Simulation summary

amorphous SiO2 with 1.4 free OH per nm², ligand transfer O* + SF4 → O-SF3* + F*, which hands F to a top Si atom (originally bonded to 4 O), cell area 1.45 nm² by r2SCAN+rVV10 (remark: one patch of a glass that a learned potential made; other bonds change too; the site is in a strained three-membered ring; the surface is metastable, as it has a lower form) => product-state length of the new F-Si bond 1.59 Å, product-state length of the new S-O bond 1.73 Å